{"formula": "Ho (10-11) contact on AgCd₂GaS₄ (100)", "xc": "r²SCAN+rVV10 with HSE06 band edges", "remark": "this method failed a lab check: a barrier's change between two metals on one substrate; 4f levels left out", "barrier height ΦBn [eV]": 0.0411, "barrier height ΦBp [eV]": 2.18}
{"formula": "LaCu₂ (10-11) contact on Ba₃V₂O₈ (01-12)", "xc": "r²SCAN+rVV10 with HSE06 band edges", "remark": "this method failed a lab check: a barrier's change between two metals on one substrate", "barrier height ΦBn [eV]": 0.551, "barrier height ΦBp [eV]": 4.79}
{"formula": "Fm-3m ZrN(100) on P63/mmc MnTe(10-10)", "xc": "r²SCAN+rVV10 with HSE06 band edges", "remark": "this method failed a lab check: a barrier's change between two metals on one substrate", "barrier height ΦBn [eV]": 0.360, "barrier height ΦBp [eV]": 0.705}
{"formula": "Pnma Ni2Si(001) on Pnma PbBr2(100)", "xc": "r²SCAN+rVV10 with HSE06 band edges", "remark": "this method failed a lab check: a barrier's change between two metals on one substrate", "barrier height ΦBn [eV]": 1.58, "barrier height ΦBp [eV]": 1.93}
{"formula": "Cr/GaP (110)", "experimental value": "Cr on GaP: Schottky barrier for electrons = 1.18 eV (300 K, n-type)", "xc": "r²SCAN with HSE06 band edges", "remark": "this method failed a lab check: a barrier's change between two contacts on one III–V crystal; this method failed a lab check: a barrier's change between two nitrides or other such compounds on Si or Ge", "barrier height ΦBn [eV]": 0.850, "barrier height ΦBp [eV]": 1.38}
{"formula": "P4/mmm NbRu(101) on P-3m1 SrMg2As2(0001), fit 2", "xc": "r²SCAN+rVV10 with HSE06 band edges", "remark": "this method failed a lab check: a barrier's change between two metals on one substrate", "barrier height ΦBn [eV]": 0.454, "barrier height ΦBp [eV]": 1.40}
{"formula": "TaAs (101) contact on Li₂CeN₂ (10-11)", "xc": "r²SCAN+rVV10 with HSE06 band edges", "remark": "this method failed a lab check: a barrier's change between two metals on one substrate", "barrier height ΦBn [eV]": 0.776, "barrier height ΦBp [eV]": 1.90}
{"formula": "Y/AlP (110)", "xc": "r²SCAN with HSE06 band edges", "remark": "this method failed a lab check: a barrier's change between two contacts on one III–V crystal; this method failed a lab check: a barrier's change between two nitrides or other such compounds on Si or Ge", "barrier height ΦBn [eV]": 0.485, "barrier height ΦBp [eV]": 1.77}
{"formula": "Au (100) contact on SrSe (100)", "xc": "r²SCAN+rVV10 with HSE06 band edges", "remark": "this method failed a lab check: a barrier's change between two metals on one substrate", "barrier height ΦBn [eV]": 1.25, "barrier height ΦBp [eV]": 1.69}
{"formula": "Y₂BiO₂ (103) contact on Pb₂O₃ (10-1)", "xc": "r²SCAN+rVV10 with HSE06 band edges", "remark": "this method failed a lab check: a barrier's change between two metals on one substrate", "barrier height ΦBn [eV]": 0.184, "barrier height ΦBp [eV]": 1.80}
{"formula": "PdCoO₂/CdTe (001)", "xc": "r²SCAN with HSE06 band edges", "remark": "this method failed a lab check: a barrier's change between two contacts on one III–V crystal; this method failed a lab check: a barrier's change between two nitrides or other such compounds on Si or Ge", "barrier height ΦBn [eV]": 1.11, "barrier height ΦBp [eV]": 0.130}
{"formula": "LaPb₃ (111) contact on BaTiSi₃O₉ (0001)", "xc": "r²SCAN+rVV10 with HSE06 band edges", "remark": "this method failed a lab check: a barrier's change between two metals on one substrate", "barrier height ΦBn [eV]": 1.50, "barrier height ΦBp [eV]": 3.57}
{"formula": "P6/mmm CoSn(0001) on P-4m2 InGaSb2(100) [zincblende (110)]", "xc": "r²SCAN+rVV10 with HSE06 band edges", "remark": "this method failed a lab check: a barrier's change between two metals on one substrate", "barrier height ΦBn [eV]": 0.0372, "barrier height ΦBp [eV]": 0.0752}
{"formula": "Ag (111) contact on BaMg₂As₂ (10-11), coincidence cell 3", "xc": "r²SCAN+rVV10 with HSE06 band edges", "remark": "this method failed a lab check: a barrier's change between two metals on one substrate", "barrier height ΦBn [eV]": 0.554, "barrier height ΦBp [eV]": 1.02}
{"formula": "Ag (110) contact on GdNbO₄ (010)", "xc": "r²SCAN+rVV10 with HSE06 band edges", "remark": "this method failed a lab check: a barrier's change between two metals on one substrate; 4f levels left out", "barrier height ΦBn [eV]": 0.747, "barrier height ΦBp [eV]": 4.44}
{"formula": "Er on AlGaSb2(110)", "xc": "r²SCAN with HSE06 band edges", "remark": "this method failed a lab check: a barrier's change between two contacts on one III–V crystal; this method failed a lab check: a barrier's change between two nitrides or other such compounds on Si or Ge; 4f levels left out", "barrier height ΦBn [eV]": 0.244, "barrier height ΦBp [eV]": 0.604}